First-principles data

1. Mo4Ta [#166], (0001) surface, slab thickness = 13.7 Å: EAM (force field) surface energy per unit area 2.65 J m⁻²
2. Hf2S [#194], (10-10) surface, slab thickness = 11.6 Å: MACE-MPA-0 (machine-learned potential) surface energy per unit area 1.77 J m⁻²
3. rock-salt HfN, (001) surface, slab thickness = 11.3 Å: DFT-PBE (remark: doubtful: it includes the strain energy of another functional's geometry) surface energy per unit area 1.36 J m⁻²
4. hcp Li, (0001) surface, slab thickness = 20.0 Å: MEAM (force field) surface energy per unit area 0.37 J m⁻²
5. W5Mo [Cmmm], (010) surface, 4.5 Å film: DFT-PBE surface energy per unit area 3.04 J m⁻²
6. VO2(R), (100) surface, slab thickness = 6.8 Å: revPBE (remark: doubtful: it includes the strain energy of another functional's geometry) surface energy per unit area 0.50 J m⁻²
7. NaKGe7 [#156], (11-20) surface, slab thickness = 9.4 Å: DFT-PBE surface energy per unit area 0.34 J m⁻²
8. RuCoAl2 [P4/mmm], (110) surface, 6.2 Å film: DFT-PBEsol surface energy per unit area 2.49 J m⁻²